Simulation summary

PBEsol on rescaled r2SCAN geometries predicts that an unsupported 1.14-nm-thick nanosheet with (110) faces, made of copper (Fm-3m) (9 layers of atoms, upper face decorated with ordered fluorine adatoms (5.5 nm⁻²), J ∥ [1-10], T = 300 K) (remark: not checked against measurements) has a width-normalized ballistic conductance at ΔEF = -0.2 eV of 11.8 G₀/nm, a width-normalized ballistic conductance at ΔEF = -0.1 eV of 12.8 G₀/nm, a width-normalized ballistic conductance at ΔEF = +0.1 eV of 12.5 G₀/nm and a width-normalized ballistic conductance at ΔEF = +0.2 eV of 11.4 G₀/nm.
DFT-PBEsol predicts that the band of the bend of OH bonded to Ga and In (the 2nd highest in wavenumber of 3 such; one mode per cell) at the reacting site after the step O-H* + O-SiH2(NEt2)* → (O)2SiH2* + HNEt2 (earlier: SiH2(NEt2)2 binds at O-H and loses NEt2 as HNEt2) on amorphous InGaZnO4 with 6.9 OH per nm² (1.2 nm² cell) (remark: not checked against measurements; one small patch, and a learned potential made the glass; the product may have lower forms; rough, from few k-points) has an IIR per cell (in-plane, x + y) of 260 km/mol.
RPBE on rescaled rev-vdW-DF2 geometries gives Rh in place of one Mo atom 4.6 Å below the Si-terminated hexagonal MoSi2(10-11) surface (remark: the same calculation in rev-vdW-DF2 missed its lab check on pure metals) a substitution energy E_sub (Rh on the Mo site, elemental solid reference states) of 0.33 eV.
r2SCAN ΔSCF on r2SCAN+rVV10 geometries predicts that a C atom (in a molecule with no bond to the surface; bonded to 3 H and N; one of 6 alike) of intact adsorbed SiH(NMe2)3 on hydroxylated α-Al2O3(0001) (15.3 bridging OH/nm²) (θ = 0.73 nm⁻²) (remark: not checked against measurements) has a ΔBE(C 1s) vs. C bonded to 3 H and N in SiH(NMe2)3(g) of -1.39 eV, an initial-state C 1s CLS (ref.: C bonded to 3 H and N in gas-phase TDMAS, SiH(NMe2)3) of -0.47 eV and a screening contribution to the C 1s binding-energy shift relative to C bonded to 3 H and N in tris(dimethylamino)silane vapour of -0.92 eV.
CCSD(T)//ωB97X-D3(BJ) predicts that the gas-phase ion-pair formation e⁻ + AlCl2(OSiMe3) → AlCl(OSiMe3)⁺ (rearranged) + Cl⁻ + e⁻ (remark: not checked against measurements) has a thermochemical threshold at 0 K of 8.35 eV.
rev-vdW-DF2 gives an ordered monolayer of the phosphonic acid C18H39O3P (R-PO(OH)2 → RPO3H* + ½ H2, R = octadecyl) on bare θ-TaN(0001), Ta termination (3.84 molecules/nm², 2 per cell) (remark: a head's P has sunk onto the metal, so it's no plain phosphonate; a packing that reacted further is lower, so the layer may not last; a proton has passed between the heads, so the equation gives their average form) a number of gauche torsions along the tails, Ng of 0 per cell, an average number of bonds between adsorbate and surface, Nb of 3 per molecule and an average O–Ta bond length (molecule–surface) of 2.12 Å.
DFT-r2SCAN predicts that a pair made of a Sc substitutional on Hf and a Ta substitutional on Hf in hafnium(IV) oxide (Pca21) (lowest-energy configuration for each charge state) (remark: not checked against measurements) has a relaxation volume in charge state 0 of -2.7 Å^3, a strain derivative of the formation energy in charge state 0 under tensile biaxial strain in the (001) plane of 59 meV/% and a dE_f/dε (uniaxial stress ∥ [100], tensile ε > 0, q = 0) of 15 meV/%.
r2SCAN ΔSCF on r2SCAN+rVV10 geometries predicts that a Zn atom (in CH2Zn; bonded to C, and to O of the surface) of the adsorbed product of the step O-ZnMe* + H → O-Zn(CH2)* + H2 (earlier: ZnMe2 binds at O-H and loses Me as CH4) on hydroxylated α-cristobalite SiO2(101) (single silanols, 4.9 OH/nm²) (θ = 0.61 nm⁻²) (remark: its lab check passed, but had no case like this; its calibration, in a metal, may not carry over; the product may have lower forms) has a Zn 2p3/2 core-level binding energy (CLBE, from the surface's pre-adsorption vacuum level, aligned to one measured peak) of 1028.50 eV.
LDA on PBEsol geometries gives amorphous-phase Ta60Ti15N25 (liquid-quenched) (remark: a learned potential made the glass) an electronic density of states at the Fermi energy of 0.61 states/(eV atom).
DFT-r2SCAN gives Zn on a lattice site in diamond cubic elemental silicon (Fd-3m) (remark: may be far off, from a poor partition) a Bader charge on Zn for defect charge state q = 0 of 0.05 e, a Bader charge on Zn for defect charge state q = -1 of 0.00 e and a Bader charge on Zn for defect charge state q = -2 of -0.01 e.
CCSD(T)//PBE0-D3(BJ) predicts that the gas-phase reaction CrBr3 → CrBr2 + Br (remark: the program warned about an electronic state) has a BDE at 298 K of 226.4 kJ mol⁻¹.
HSE06 on r2SCAN geometries gives a hydroxyl's O at interstitial H (charge -1; with two electrons trapped on metals) in amorphous In-Ga-Zn-O (In:Ga:Zn = 3:2:1) (remark: such values missed their lab check; a learned potential made the glass; most sites may ionize in a larger cell; some sites aren't minima in HSE06; some sites include a lasting rearrangement of the glass; most sites are probably less stable than at charge +1) an average absolute quadrupolar coupling constant C_Q of O-17, 3 sites bonded to 3 In of 5.36 MHz, a ¹⁷O C_Q magnitude (mean of the 6 sites with 1 In and 1 Ga neighbors) of 6.22 MHz and a site-averaged ¹⁷O quadrupolar coupling magnitude abs(C_Q) over 3 sites bonded to 1 In, 1 Ga and 1 Zn of 5.54 MHz.
DFT-HSE06 predicts that a Mo substitutional on In in zincblende indium monophosphide (F-43m) (spin state with total moment 2 μB for defect charge +1 and 1 μB for defect charge 0) (remark: such barriers missed their lab check, and real ones can be far lower) has a ΔEb for electron capture, q = +1 (classical, from potential energy curves along the configuration coordinate) of 0.11 eV, a Marcus electron-capture barrier, q = +1 of 0.11 eV and an activation barrier for capture of a hole at charge 0, Marcus model of 2.36 eV.
harmonic transition-state theory on RPBE//rev-vdW-DF2 gives the reaction Co(CH2CHCH2)(CO)3* → Co(CO)3* + CH2CHCH2* on Co/Si-terminated CoSi(100) precovered with 2.6 CH2CHCH2 per nm² (1.56 nm² cell) (remark: may be too fast, as any rise to the separated fragments isn't counted; the reactant is unbound in this method, so this means little) a lg(k_fwd/s⁻¹) at 200 °C of 3.4, a lg(k_fwd/s⁻¹) at 300 °C of 5.3 and a lg(k_fwd/s⁻¹) at 400 °C of 6.6.
HSE06 on r2SCAN geometries predicts that an O vacancy with one H 2.1 Å away (charge 0; as H on metal; the missing O was bonded to 4 Zn; the metals nearest to the vacant site are Zn at 1.9 Å, Zn at 2.0 Å, Zn at 2.1 Å, Zn at 2.4 Å and Zn at 2.7 Å) in amorphous In-Zn oxide (In:Zn = 1:5) (remark: not checked against measurements; a learned potential made the glass; it may ionize in a larger cell; this form is never the stable one in HSE06) has an In, Ga and H hyperfine-induced ESR width (SD of the full spectrum about its centre) of 14.9 mT, a second-moment width √M2 of the full In, Ga and H ESR hyperfine envelope omitting the nucleus with the largest share of M2 of 5.9 mT and a participation ratio (PR) of the spin density as a fraction of a roughly 150-atom cell of 0.073.
r2SCAN+rVV10 gives the etch step H(g) → H (on its neighbour Si), with the surface's Ge-Si parted (the first reaction of H• near the Ge-Si back bond of (*Si)2(*SiH)GeH) on Si0.5Ge0.5(100)-(2×1) with one H per dimer atom (near the site: one Si atom starts bonded to Si at 2.35, Ge at 2.38, Ge at 2.40, Ge at 2.41 Å, 1.22 nm² cell) (remark: not checked against measurements; one random arrangement of the alloy) a reaction energy with the separated reactants as the zero of energy of -1.19 eV.